| compound | space group | system | theory | remark | result |
|---|---|---|---|---|---|
| Rh3Sn7 | Im-3m | - | OFR2 | - | electronic density of states near the Fermi level (within about 0.4 eV) 0.392 states/eV per atom |
| Co3Pd | I4/mmm | Cu-on-Co substitution (site 2 of 2), 6.67% Cu doping | DFT (r2SCAN) | - | electronic density of states near the Fermi level (within about 0.4 eV) 0.763 states/eV per atom; spin polarization ratio near the Fermi energy -68.51 %; net μ_spin per cell 28.67 Bohr magnetons; highest spin magnetic moment among all atomic sites 2.115 Bohr magnetons |
| Ru6Sc5Zr | C2/m | - | DFT (LDA) | - | electronic density of states near the Fermi level (within about 0.4 eV) 0.846 states/eV per atom |
| γ2-Mn5Al8 | R3m | Si substituting for Mn (next to 6 Al and 6 Mn), 1 in 10 | DFT (r2SCAN) | - | electronic density of states near the Fermi level (within about 0.4 eV) 0.485 states/eV per atom; spin polarization ratio near the Fermi energy -21.39 %; net μ_spin per cell 25.45 Bohr magnetons; highest spin magnetic moment among all atomic sites 3.468 Bohr magnetons |
| delafossite CoO2Pd | R-3m | Au-on-Co substitution, substituted fraction x = 1/7 | WC | - | electronic density of states near the Fermi level (within about 0.4 eV) 0.448 states/eV per atom |
| ordered BaMo0.5W0.5O3 | Fm-3m | - | r2SCAN-L | - | electronic density of states near the Fermi level (within about 0.4 eV) 0.236 states/eV per atom; spin polarization ratio near the Fermi energy -33.68 %; highest spin magnetic moment among all atomic sites 1.887 Bohr magnetons; mixing enthalpy with respect to Pm-3m BaMoO3 and Pm-3m BaWO3 -48.08 meV per atom |
| Ti2IrPtCu2Al2 | P-4m2 | neutral Pt vacancy, 32-atom cell | DFT (r2SCAN) | - | electronic density of states near the Fermi level (within about 0.4 eV) 0.559 states/eV per atom |
| Be17Hf2 | R-3m | - | hybrid DFT (HSE06) | - | electronic density of states near the Fermi level (within about 0.4 eV) 0.133 states/eV per atom |
| Au2CuSnTe4 | I-42m | neutral Au on the Sn site, 32 atoms per supercell | DFT-PBEsol | - | electronic density of states near the Fermi level (within about 0.4 eV) 0.476 states/eV per atom |
| Ag2CaF8Zn | C2/m | - | vdW-DF3-opt2 | - | electronic density of states near the Fermi level (within about 0.4 eV) 0.407 states/eV per atom |
| Mo8Pt3W | P2/m | - | v2-sregTM | - | electronic density of states near the Fermi level (within about 0.4 eV) 0.844 states/eV per atom |
| In6La5Sr | Immm | neutral La on the In site (next to 6 In, 6 La and 2 Sr), 24 atoms per supercell | hybrid DFT (HSE06) | - | electronic density of states near the Fermi level (within about 0.4 eV) 0.609 states/eV per atom |
| NbNi6V | P-6m2 | - | r2SCAN+rVV10 | - | electronic density of states near the Fermi level (within about 0.4 eV) 0.736 states/eV per atom |
| Fe4O11Sr4 | Cmmm | F-on-O substitution (site 1 of 3), substituted fraction x = 1/22 | DFT-PBEsol | not the ground state | electronic density of states near the Fermi level (within about 0.4 eV) 0.349 states/eV per atom; spin polarization ratio near the Fermi energy -40.53 %; net μ_spin per cell 28.09 Bohr magnetons; highest spin magnetic moment among all atomic sites 2.925 Bohr magnetons |
| AsCrPt5 | P4/mmm | Pd-on-Pt substitution (12-fold site), substituted fraction x = 1/20 | SOGGA | - | electronic density of states near the Fermi level (within about 0.4 eV) 0.760 states/eV per atom; spin polarization ratio near the Fermi energy 68.65 %; net μ_spin per cell 12.73 Bohr magnetons; highest spin magnetic moment among all atomic sites 2.884 Bohr magnetons |
| CuMgNiSc | F-43m | neutral Mg on the Cu site, 32 atoms per supercell | DFT (r2SCAN) | - | electronic density of states near the Fermi level (within about 0.4 eV) 0.630 states/eV per atom |
| 1T-SiTe2 | P-3m1 | Al substituting for Si, 11.1% Al | rSCAN | doubtful | electronic density of states near the Fermi level (within about 0.4 eV) 0.354 states/eV per atom |
| AgCo4Ni3 | P2/m | neutral Ni on the Ag site, 32 atoms per supercell | DFT (r2SCAN) | - | electronic density of states near the Fermi level (within about 0.4 eV) 0.923 states/eV per atom; spin polarization ratio near the Fermi energy -70.35 %; net μ_spin per cell 39.47 Bohr magnetons; highest spin magnetic moment among all atomic sites 2.050 Bohr magnetons |
| SeSn | I4/mmm | - | DFT-PBEsol | - | electronic density of states near the Fermi level (within about 0.4 eV) 0.178 states/eV per atom |
| L12 Pd3V | - | Y-on-vanadium substitution, substituted fraction x = 1/8 | SOGGA | - | electronic density of states near the Fermi level (within about 0.4 eV) 0.892 states/eV per atom; spin polarization ratio near the Fermi energy 68.22 %; net μ_spin per cell 7.215 Bohr magnetons; highest spin magnetic moment among all atomic sites 1.307 Bohr magnetons |
| Al12RhRu | Amm2 | neutral Rh vacancy, 56 atoms per supercell | r2SCAN+SOC | - | electronic density of states near the Fermi level (within about 0.4 eV) 0.311 states/eV per atom |
| B3NbSc | Cmcm | neutral Nb vacancy, 50 atoms per supercell | DFT (r2SCAN) | - | electronic density of states near the Fermi level (within about 0.4 eV) 0.291 states/eV per atom |
| NbPd3Zn2 | P4/mmm | Ta-on-Nb substitution, substituted fraction x = 1/4 | DFT (LDA) | - | electronic density of states near the Fermi level (within about 0.4 eV) 0.417 states/eV per atom |
| In3BiTe4 | I4/mmm | neutral In vacancy (site 2 of 2), 32-atom cell | hybrid DFT (HSE06) | - | electronic density of states near the Fermi level (within about 0.4 eV) 0.361 states/eV per atom |
| AlIn2Ni5 | Cmmm | - | DFT (r2SCAN) | - | electronic density of states near the Fermi level (within about 0.4 eV) 0.540 states/eV per atom; mixing enthalpy with respect to Cmmm Ni5Al3 and Cmmm Ni5In3 31.52 meV per atom |
| CaInZn | Pnma | Ga-on-In substitution, substituted fraction x = 1/8 | DFT-PBEsol | - | electronic density of states near the Fermi level (within about 0.4 eV) 0.422 states/eV per atom |
| CrMo2N4W | P-6m2 | neutral Mo vacancy, 32 atoms per supercell | hybrid DFT (HSE06) | - | electronic density of states near the Fermi level (within about 0.4 eV) 0.380 states/eV per atom |
| InPbTe | C2/m | - | r2SCAN+D3(BJ) | - | electronic density of states near the Fermi level (within about 0.4 eV) 0.191 states/eV per atom |
| Mo3NbS4Se4 | P-6m2 | I-on-Se substitution (next to 3 Nb), substituted fraction x = 1/16 | rVV10 | - | electronic density of states near the Fermi level (within about 0.4 eV) 0.207 states/eV per atom |
| N2WZr | P-6 | - | TPSS | - | electronic density of states near the Fermi level (within about 0.4 eV) 0.170 states/eV per atom |
| Ir3Ta | R-3m | Zr-on-Ta substitution (site 1 of 2), substituted fraction x = 1/12 | v2-sregTM | - | electronic density of states near the Fermi level (within about 0.4 eV) 0.418 states/eV per atom |
| RhNiZn2 | Fm-3m | neutral Rh vacancy, 32-atom cell | OFR2 | - | electronic density of states near the Fermi level (within about 0.4 eV) 0.396 states/eV per atom |